Computed values

Crystal & Space group & System & Functional & Remark & Result \\
\hline
MgYCu2 & Fm-3m & titanium on the yttrium site (TiY), 1 of 8 replaced & DFT (r2SCAN) & - & ΔE_sub 0.31 eV \\
Li2O & - & (311) thin film, approximately 14 Å thick, with Cu on the outermost Li sites & DFT (r2SCAN) & - & electron affinity (EA) 1.15 eV \\
Rh4CuZnGa2 & P4/mmm & platinum on the copper site (PtCu), 1 of 4 replaced & optB86b-vdW & - & electronic DOS in a window of about ±0.4 eV centered on the Fermi energy 0.623 states/eV per atom \\
RuNi2Cu2Al5 & Amm2 & - & DFT (r2SCAN) & - & unit-cell edge length a 2.993 Å; b lattice parameter 4.082 Å; c lattice constant 20.45 Å; density 6.387 g/cm3; ⟨dNN⟩ 2.517 Å; average bond length from Ni to its 8 closest atoms 2.519 Å \\
SrCa2PbTe4 & P2/m & neutral hydrogen interstitial defect (H_i), supercell of 32 atoms & r2SCAN+rVV10 & - & total spin moment ms of the cell 1 μB; largest on-site spin moment 0.329 μB \\
HfTi3C2N2 & P4mm & molybdenum on the titanium site (MoTi) (site 1 of 3), 1 of 12 replaced & hybrid DFT (HSE06) & - & electronic DOS in a window of about ±0.4 eV centered on the Fermi energy 0.240 states/eV per atom \\
W3ReSSe7 & Pm & nitrogen on the selenium site (NSe) (site 5 of 7), dopant: N, 7.14% & hybrid DFT (HSE06) & - & largest on-site spin moment 0.284 μB \\
Cd3HgSe4 & Cm & - & DFT (r2SCAN) & - & average electron effective mass 0.05 mₑ \\
CaGeO3 perovskite & Pnma & arsenic on the germanium site (AsGe), 1 of 8 replaced & WC & doubtful: it includes the strain energy of another functional's geometry & ΔE_sub 2.44 eV \\
Be3ZnO4(100) & I-42m & d_slab = 4.0 Å & hybrid DFT (HSE06) & - & ⟨dNN⟩ 1.539 Å \\
Rh5Ni4 & I4/mmm & - & PBEsol+DMFT & - & calculated band gap 0.00 eV \\
In2Al2PSb3 & Pm & silicon on the antimony site (SiSb) (site 1 of 3), 1 of 12 replaced & mBEEF & doubtful: it includes the strain energy of another functional's geometry & ΔE_sub 0.80 eV \\
orthorhombic LaYO3 & Pnma & Sr substituting for Y, 1 in 8 & DFT (r2SCAN) & - & total spin moment ms of the cell 1 μB; largest on-site spin moment 0.098 μB \\
In7GaSe5S3 & P3m1 & - & r2SCAN+rVV10 & - & calculated largest energy gap near the Fermi level 0.752 eV; calculated energy separation between the highest filled and lowest empty states 0.752 eV \\
Heusler HfPd2Al & - & - & DFT (r2SCAN) & - & electronic DOS in a window of about ±0.2 eV centered on the Fermi energy 0.555 states/eV per atom; ⟨vF⟩ 4.993 10⁵ m/s \\
Sc8C4S2TeSe & Imm2 & - & DFT (r2SCAN) & - & density 4.315 g/cm3; ⟨dNN⟩ 2.437 Å; unit-cell edge length a 3.492 Å; b lattice parameter 24.67 Å; c lattice constant 6.061 Å; average bond length from Se to its 6 closest atoms 2.824 Å \\